DFT (PBEsol) predicts that a neutral N interstitial in Si4N4SeO in Cm (30-atom cell) has a max. displacement of host atoms of 0.463 Å.
DFT (PBE) predicts that neutral H at an interstitial site in hafnium zirconium nitride (HfZrN2) in #187 (supercell of 36 atoms) has a max. displacement of host atoms of 0.051 Å.
DFT (PBE) predicts that a neutral O interstitial in ZnSnN2 in P-6m2 (32-atom cell) has a max. displacement of host atoms of 0.568 Å.
DFT (PBEsol) predicts that the neutral In vacancy in InAlCTe in #160 (supercell of 28 atoms) has a max. displacement of host atoms of 0.277 Å.
DFT (PBEsol) predicts that a neutral In self-interstitial in indium gallium aluminum oxide (In2GaAlO6) in #187 (supercell of 30 atoms) has a max. displacement of host atoms of 1.619 Å.
DFT (PBE) predicts that neutral O at an interstitial site in In3P2As in #119 (supercell of 30 atoms) has a max. displacement of host atoms of 0.602 Å.
DFT (r2SCAN) predicts that neutral C at an interstitial site in Au-Tl compound AuTl2 in #140 (supercell of 24 atoms) has a max. displacement of host atoms of 0.508 Å.
DFT (PBE) gives a neutral In self-interstitial in indium gallium arsenide (InGa2As3) in #156 (supercell of 24 atoms) a max. displacement of host atoms of 2.425 Å.
DFT (r2SCAN) predicts that neutral Ar at an interstitial site in platinum palladium telluride (PtPdTe4) in #14 (supercell of 24 atoms) has a max. displacement of host atoms of 2.649 Å.
r2SCAN+D3(BJ) predicts that a neutral Sn self-interstitial in 2H-SnS2 (supercell of 27 atoms) has a max. displacement of host atoms of 0.440 Å.
DFT (PBEsol) gives a neutral O self-interstitial in scandium oxide (Sc2O3) in #167 (supercell of 40 atoms) a max. displacement of host atoms of 0.755 Å.
DFT (LDA) gives a neutral C self-interstitial in vanadium tantalum niobium carbide (VTaNbC3) in #156 (supercell of 24 atoms) a max. displacement of host atoms of 0.554 Å.